{"compound": "indium monoarsenide", "space_group": "#216", "system": "fully relaxed (111)[-1-12] shear deformation", "method": "DFT (r2SCAN)", "modulus of rigidity at low strain [GPa]": 22.7}